LaCrTeO6 [P-31c], (10-12) surface, ending in 2 O over 2 O and CrTe; r2SCAN+U; surface energy: 1.2 J/m^2
Ca0.125Sr0.875SiO3 [P-1], random alloy; DFT (r2SCAN); energy of mixing: 1.5 meV per atom; mixing enthalpy interaction parameter: 0.068 eV per shared site; mass density: 3.75 g cm⁻³; volume in excess of the Vegard's law prediction: 0.0 %
Ca3BN3 [P4/mmm]; DFT (r2SCAN); ΔEf: -1.3 eV/atom
monoclinic Bi2Te2O5(TeO3)2, oxygen-site vacancy, crystallographic site 4e at (0.06, 0.65, 0.34), synthesis conditions most favoring the defect; r2SCAN with HSE06 band edges; defect formation energy E^f for a mid-gap Fermi level: 1.03 eV
GdPtSb(100) surface [F-43m, no. 216], top layer a half-occupied layer of Pt, then GdSb, from the bulk band edges; DFT (r2SCAN); EA: 3.5 eV
4H-SiC, complex of antisite carbon on the silicon sublattice and antisite carbon on the silicon sublattice; hybrid DFT (HSE06) (remark: shallow levels aren't counted); maximum stable defect charge q: 2 e; lowest charge at which the defect is stable: 0 e
CoMn(PO4)2 [P21/m], (10-1) surface, ending in 2 O over O; r2SCAN+U; direction-averaged surface stress (tensile positive): -0.3 N/m
MgHg3Se4(110) surface [I-42m, no. 121], top layer Hg2Se2, then MgHgSe2, from the bulk band edges; hybrid DFT (HSE06); E_vac − E_VBM: 6.2 eV
orthorhombic Ru2Si3, interstitial hydrogen, in the growth regime where the defect forms most readily; r2SCAN with HSE06 band edges; defect formation energy E^f for a mid-gap Fermi level: 1.19 eV
TiRhIrZn(110) surface [F-43m, no. 216], top layer TiRhIrZn, then TiRhIrZn; DFT (r2SCAN); surface energy: 2.4 J/m^2
Cs2AgSbCl6 double perovskite [Fm-3m], (110) surface, ending in half a plane of Cl over Cs2AgSbCl2, from the bulk band edges; r2SCAN+rVV10; EA: 3.8 eV
C6H6CuN8O4(10-2) surface [P2_1/c, no. 14], top layer a half-occupied layer of H, then a half-occupied layer of H and CH; r2SCAN+rVV10; surface energy: 0.2 J/m^2
CoPd3Cu2(001) surface [P4/mmm, no. 123], top layer Pd, then Co; DFT (r2SCAN); vacuum work function: 4.7 eV
SrPdGa3(110) surface [Cmcm, no. 63], top layer Pd, then Sr; DFT (r2SCAN); surface energy: 1.0 J/m^2
BaSrCu2 [P-3m1, no. 164]; r2SCAN+rVV10; shortest Cu–Cu distance: 2.50 Å; minimum strontium–copper bond distance d_min: 3.17 Å; minimum barium–copper bond distance d_min: 3.29 Å
Cu2HgGeSeS3 [Cm, no. 8], mercury-site vacancy; r2SCAN with HSE06 band edges; (-1/0) defect level above the top of the valence band: 0.14 eV; (-1/0) defect level below the bottom of the conduction band: 0.80 eV; (-2/-1) defect level above the top of the valence band: 0.17 eV; (-2/-1) defect level below the bottom of the conduction band: 0.77 eV
CsNH2SO3(001) surface [P2_1/c, no. 14], top layer a half-occupied layer of H, then HO, from the bulk band edges; hybrid DFT (HSE06); E_vac − E_VBM: 7.0 eV
scheelite-type YVO4 [I4_1/a, no. 88], zirconium substituting for yttrium; r2SCAN with HSE06 band edges (remark: further charges may be stable); emission bandwidth at 300 K for hole capture by a center of charge 0: 0.64 eV
Mo2RuB2 [Pnnm, no. 58], dilute Ga dopant; DFT (r2SCAN) (remark: it replaces Ru); solution energy at the solubility limit: 1.74 eV; relaxation volume ΔV_rel: 0.7 Å³ per solute atom
Pt2Si [I4/mmm, no. 139], neutral silicon-site vacancy, under silicon-rich conditions; DFT (r2SCAN); unrelaxed defect formation energy: 2.49 eV; net moment change: 0.0 μ_B
LaPdSbO6 [P312, no. 149], nitrogen substituting for oxygen; r2SCAN with HSE06 band edges; emission bandwidth at 300 K for hole capture by a center of charge -1: 0.53 eV
Lu2Cu(SO4)2(TeO3)2(01-1) surface [P-1, no. 2], top layer O, then O, a half-occupied layer of S, O, O and Lu, from the bulk band edges; hybrid DFT (HSE06); E_vac − E_VBM: 10.3 eV
tetradymite (Bi2Te2S) [R-3m, no. 166], antisite tellurium on the bismuth sublattice; hybrid DFT (HSE06) (remark: further charges may be stable); (0/+1) defect level above the top of the valence band: 0.78 eV; (0/+1) defect level below the bottom of the conduction band: 0.00 eV
Bi2Si3O9 [P6_3/m, no. 176], tin substituting for bismuth; r2SCAN with HSE06 band edges; (0/+1) defect level above the top of the valence band: 1.91 eV; (0/+1) defect level below the bottom of the conduction band: 3.17 eV; (-1/0) defect level above the top of the valence band: 2.35 eV; (-1/0) defect level below the bottom of the conduction band: 2.73 eV
melilite-type Ba2MgGe2O7, nitrogen substituting for oxygen, Wyck. 2c, x/a = 0, y/b = 0.5, z/c = 0.84; r2SCAN with HSE06 band edges; PL band width W(300 K) for electron capture by the 0 state: 0.67 eV
Li2LaTa2O7(103) surface [I4/mmm, no. 139], top layer a half-occupied layer of O, then O and Li; DFT (r2SCAN); surface energy: 1.0 J/m^2
DyCuW2O8(100) surface [P-1, no. 2], top layer a half-occupied layer of CuO2, then O; DFT (r2SCAN); surface energy: 0.6 J/m^2
orthorhombic Ba2SiO4, chlorine substituting for oxygen, Wyck. 4c, x/a = 0.19, y/b = 0.25, z/c = 0.43; r2SCAN with HSE06 band edges (remark: further charges may be stable); (-1/+1) defect level above the top of the valence band: 4.95 eV; (-1/+1) defect level below the bottom of the conduction band: 1.47 eV
CoSi2 [Fm-3m], He migration by the interstitial mechanism, fluorite-type; DFT (r2SCAN); 3D migration barrier: 3.20 eV
YMgInS4 [Imma, no. 74], antisite yttrium on the indium sublattice; hybrid DFT (HSE06) (remark: further charges may be stable); (0/+2) defect level above the top of the valence band: 0.05 eV; (0/+2) defect level below the bottom of the conduction band: 1.67 eV
ZnSe, arsenic interstitial migration, zinc-blende, 1- charge state; CCSD(T) embedded in RPA+ (remark: In r2SCAN, at the highest saddle, a mostly filled level lies 0.18 eV above the host's conduction edge, so with that method's gap the defect may not hold this charge there; this method missed its lab check); 3D migration barrier: 0.78 eV
BaCuScS3 [Cmcm, no. 63], zirconium substituting for scandium, in the growth regime where the defect forms most readily; r2SCAN with HSE06 band edges (remark: further charges may be stable); defect formation energy E^f for a mid-gap Fermi level: -0.19 eV